First-principles data

Compound  Space group  Method  Result
Cs₇Au₅H₂  Immm  r2SCAN  shortest Au–H bond length 1.64 angstrom; shortest Cs–H bond length 3.01 angstrom; shortest Cs–Au bond length 3.64 angstrom
CaHgGe  P6₃mc  r2SCAN  shortest Hg–Ge bond length 2.73 angstrom; shortest Ca–Ge bond length 3.05 angstrom
TlAg₂CaCl₈  P2/m  r2SCAN+rVV10  shortest Ag–Cl bond length 2.54 angstrom; shortest Tl–Cl bond length 2.58 angstrom; shortest Ca–Cl bond length 2.72 angstrom
RhBiSb  P21/c  r2SCAN  shortest Rh–Sb bond length 2.57 angstrom; shortest Rh–Bi bond length 2.78 angstrom
CaMn₂Cm₂Ti₂O₁₂  P1  r2SCAN+U  shortest Ti–O bond length 1.85 angstrom; shortest Mn–O bond length 1.88 angstrom; shortest Ca–O bond length 2.34 angstrom; Cm–O nearest-neighbor distance 2.34 angstrom
SrAuInGa₂  Imm2  r2SCAN  shortest Au–Ga bond length 2.54 angstrom; shortest In–Ga bond length 2.74 angstrom; shortest Sr–Ga bond length 3.38 angstrom
AuTiS₂  R3̄m  r2SCAN  shortest Au–S bond length 2.33 angstrom; shortest Ti–S bond length 2.43 angstrom
LaMg₃Zn₃  P6₃/m  r2SCAN  shortest Mg–Zn bond length 2.74 angstrom; shortest La–Zn bond length 3.08 angstrom
Rb₃Ca₂MgCl₉  P3̄m1  r2SCAN+rVV10  shortest Mg–Cl bond length 2.48 angstrom; shortest Ca–Cl bond length 2.66 angstrom; shortest Rb–Cl bond length 3.68 angstrom
CsV₅Se₈  C2/m  r2SCAN  shortest V–Se bond length 2.45 angstrom; shortest Cs–Se bond length 3.63 angstrom
Ce₃CuGeS₇  P6₃  r2SCAN  shortest Ge–S bond length 2.19 angstrom; shortest Cu–S bond length 2.24 angstrom; shortest Ce–S bond length 2.85 angstrom
Sc₂Zn₃Al  Fmmm  r2SCAN  closest Zn–Zn contact distance 2.49 angstrom; shortest Zn–Al bond length 2.52 angstrom; shortest Sc–Zn bond length 2.95 angstrom; shortest Sc–Al bond length 2.98 angstrom
YAm₂O₆  Immm  r2SCAN  shortest Am–O bond length 2.27 angstrom; shortest Y–O bond length 2.35 angstrom
LaSb₂ (lanthanum diantimonide)  Cmce  r2SCAN+rVV10  closest Sb–Sb contact distance 2.82 angstrom; shortest La–Sb bond length 3.20 angstrom
Rb₂CaPuO₆  Fm3̄m  r2SCAN  shortest Pu–O bond length 1.97 angstrom; shortest Ca–O bond length 2.35 angstrom; shortest Rb–O bond length 3.06 angstrom
Pb2SbBr  R-3m  r2SCAN+rVV10  shortest Pb–Sb bond length 3.11 angstrom; shortest Pb–Br bond length 3.31 angstrom
LiLa₄Mn₃O₁₂  P1̄  r2SCAN+U  shortest Mn–O bond length 1.86 angstrom; shortest Li–O bond length 2.02 angstrom; shortest La–O bond length 2.41 angstrom
Ba2CaRe2N6  C2/m  r2SCAN  shortest Re–N bond length 1.77 angstrom; shortest Ca–N bond length 2.42 angstrom; shortest Ba–N bond length 2.88 angstrom
MnFe₃  P6̄m2  r2SCAN  closest Fe–Fe contact distance 2.61 angstrom; closest Mn–Mn contact distance 2.61 angstrom
MoPt₃Si₄  Pnma  r2SCAN  shortest Pt–Si bond length 2.39 angstrom; shortest Mo–Si bond length 2.54 angstrom
ZrIn3  Pm-3m  r2SCAN  shortest Zr–In bond length 3.16 angstrom
Ag2CdO4  I41/amd  r2SCAN  shortest Ag–O bond length 2.01 angstrom; shortest Cd–O bond length 2.19 angstrom
CaYAg6  C2/m  r2SCAN  closest Ag–Ag contact distance 3.01 angstrom; shortest Ca–Ag bond length 3.02 angstrom; shortest Y–Ag bond length 3.02 angstrom
KAuPaTe₄  P2₁/m  r2SCAN+rVV10  shortest Au–Te bond length 2.63 angstrom; shortest Pa–Te bond length 3.02 angstrom; shortest K–Te bond length 3.46 angstrom